Computed values

Formula; Space group; Case; Functional; Remark; Result
YInAl2N4; I-4; +3% biaxial strain in the (001) plane; r2SCAN; -; mean atomic volume 13.3 A^3/atom
VRu2Zn; Fm-3m; at 10 GPa; HISS; -; "DOS within ~0.2 eV of EF 0.569 states/eV per atom; ⟨vF⟩ 4.780 10⁵ m/s"
HfTiSi4; C2/m; -; r2SCAN; -; "mass density 6.256 g/cm³; mean nearest-neighbour distance 2.634 angstrom; unit-cell parameter a 9.300 angstrom; length of lattice vector b 3.047 angstrom; lattice constant c 6.813 angstrom; angle β between the conventional lattice vectors a and c 111.4 deg"
ordered RuGa0.5Al0.5; Fm-3m; -; r2SCAN; -; mean atomic volume 13.4 A^3/atom
Na2TaBiO6; R3; -; PBEsol; -; Debye temperature from elastic constants 440.6 K
ordered Co2Si0.75Ge0.25; Pm-3m; -; r2SCAN; -; calculated band gap 0.00 eV
ordered ZnGe0.5Si0.5As2; I-42m; -; r2SCAN+rVV10; -; mean atomic volume 21.7 A^3/atom
TiSnO; P3m1; at the lattice parameters of HfSnO; r2SCAN+rVV10; without LO-TO splitting; highest-frequency Γ mode without LO–TO splitting 307 cm^-1
Ta7WN8; P-3m1; -; r2SCAN; -; mean atomic volume 10.6 A^3/atom
Hf2InN; P63/mmc; -; r2SCAN; -; "basal-plane ρe-ph at room temperature 22.20 μΩ cm; phonon resistivity ρph parallel to c at room temperature 28.22 μΩ cm; electron-phonon mass enhancement parameter λ 0.373; electron MFP at room temperature 7.640 nm"
ordered Mg0.25Zn0.75Se0.5Te0.5; Amm2; -; r2SCAN; -; "minimum optical phonon frequency ω_min at the Γ point (imaginary modes negative) 45.53 cm^-1; average electronic part of the relative permittivity 6.508; zero-frequency electronic refractive index (directional average) 2.551"
SrBiBS4; C2/m; -; r2SCAN; -; mean atomic volume 23.8 A^3/atom
Cd5S2Se3; R3m; +0.5% biaxial strain in the (0001) plane; PET-OMat-S (machine-learned potential); without LO-TO splitting; highest-frequency Γ mode without LO–TO splitting 271 cm^-1
B19 VPt; Pmma; +1.6% uniaxial strain along [010]; optB88-vdW; -; "DOS within ~0.2 eV of EF 1.077 states/eV per atom; ⟨vF⟩ 2.975 10⁵ m/s; total energy per atom referenced to zero strain 4.551 meV atom⁻¹; stress along the uniaxial loading direction (positive for tension) 6.282 GPa"
BePbSb2; I-42d; -1% biaxial strain in the (100) plane; HSEsol; -; calculated band gap 0.00 eV
La6Cu3Ni; Amm2; uniaxially strained by +0.5% along [010]; HSE12s+SOC; -; mean atomic volume 27.7 A^3/atom